First-principles data

r2SCAN meta-GGA gives the Ta-Os-Ir-Pd compound Ta$_{2}$OsIr$_{4}$Pd in P4/mmm, #123 a crystallographic density D$_{x}$ of 19.94 g/cm^3, an energy above the convex hull of competing phases of 31 meV/atom, a cohesive energy E$_{c}$ of 7.66 eV atom⁻¹ and an electronic DOS g(E$_{F}$) of 0.54 per eV per atom. r²SCAN+rVV10 predicts that Sb$_{7}$Te in R3m, #160 has a V/N of 31.6 Å³/atom. r2SCAN meta-GGA predicts that half-Heusler MgCuBi in F-43m has a magnetization M of 0.00 μ_B/atom. r2SCAN meta-GGA gives the (001) surface of V2W in Fmmm a surface energy of 2.98 J/m2. the Bethe-Salpeter equation (on r²SCAN's bands, from HSE06's gap) gives beta-SiC (gap: HSE06) a first bright exciton energy (based on the HSE06 gap) of 5.61 eV. r2SCAN meta-GGA gives a (010)-oriented surface of ruthenium tantalum oxide Ru$_{2}$TaO$_{6}$ in Cmmm, #65 (slab: large) a DFT-r2SCAN adsorption energy of atomic hydrogen of 0.14 eV. r²SCAN+rVV10 gives Sn$_{5}$In$_{2}$Ru$_{8}$Ta$_{3}$Na$_{2}$ in P4/mmm, #123 a crystallographic density D$_{x}$ of 10.35 g/cm^3, an energy above the convex hull of competing phases of 3 meV/atom, a cohesive energy E$_{c}$ of 5.51 eV atom⁻¹ and an electronic DOS g(E$_{F}$) of 0.21 per eV per atom. r2SCAN meta-GGA predicts that the Ni-Pt-Zn compound NiPt$_{6}$Zn$_{2}$ in I4/mmm, #139 has a formation energy per atom of -0.33 eV atom⁻¹. r2SCAN meta-GGA predicts that a (10$\bar{1}$0)-oriented surface of Mo$_{2}$Nb$_{3}$Ge$_{3}$C in P6$_{3}$/mcm, #193 has a surface energy of 1.95 J/m2. r2SCAN meta-GGA gives a (10$\bar{1}$1)-oriented surface of tantalum niobium oxide TaNb$_{3}$O$_{6}$ in R$\bar{3}$, #148 a surface energy of 1.07 J/m2. r2SCAN meta-GGA gives KGe2TaO7 in P-31c a V/N of 16.0 Å³/atom. r2SCAN meta-GGA gives SnHf$_{3}$B$_{8}$O$_{20}$ in P1, #1 a magnetization M of 0.00 μ_B/atom. r2SCAN meta-GGA predicts that the Li-Ce-Os compound LiCe$_{2}$Os$_{3}$ in C2/m, #12 has a V/N of 18.1 Å³/atom. r²SCAN+rVV10 predicts that a (01$\bar{1}$2)-oriented surface of calcium scandium oxide Ca$_{2}$Sc$_{2}$O$_{5}$ in R$\bar{3}$m, #166 has a surface energy of 1.88 J/m2. r²SCAN+U gives the vanadium molybdenum oxide V$_{2}$MoO$_{8}$ in P2$_{1}$/m, #11 a crystallographic density D$_{x}$ of 3.70 g/cm^3, an energy above the convex hull of competing phases of 79 meV/atom and an electronic DOS g(E$_{F}$) of 0.07 per eV per atom. r2SCAN meta-GGA predicts that the Pt-Pb-Sn compound Pt$_{3}$PbSn$_{5}$ in Cmce, #64 has a formation energy per atom of -0.39 eV atom⁻¹. r²SCANh gives Zn$_{2}$Cd$_{2}$AsPI$_{2}$ in Pc, #7 a theoretical band-gap energy of 2.27 eV. r²SCAN+rVV10 gives Cd$_{2}$HgTeSe$_{2}$ in Cc, #9 a theoretical direct band gap of 0.47 eV. G0W0 from r²SCAN (with r²SCAN's spin-orbit coupling added) gives the lead oxide PbO in Pmc2$_{1}$, #26 a theoretical E$_{g}$^dir (G0W0+SOC) of 2.95 eV and a theoretical energy difference between the lowest direct and fundamental quasiparticle gaps (G₀W₀ including spin–orbit coupling) of 0.23 eV. r2SCAN meta-GGA gives the indium aluminum antimonide InAl$_{3}$Sb$_{4}$ in Pmc2$_{1}$, #26 a formation energy per atom of -0.25 eV atom⁻¹. r2SCAN meta-GGA gives a (0001)-oriented surface of Ba$_{2}$B$_{3}$C$_{15}$ in P6$_{3}$/mmc, #194 a surface energy of 0.42 J/m2. r2SCAN meta-GGA gives MnFeSi2 in P21 a maximum local moment m$_{max}$ of 1.99 μB, a net magnetization of 0.81 T and an absolute value of the spin polarization at E$_{F}$ of 68 %. r²SCAN+U predicts that the lithium manganese oxide Li$_{4}$Mn$_{9}$O$_{20}$ in P$\bar{1}$, #2 (remark: the magnetic order is undecided) has a magnetization M of 0.82 μ_B/atom. HSE06 hybrid DFT gives the silver vanadium fluoride AgVF$_{6}$ in C2/m, #12 a theoretical band-gap energy of 2.17 eV.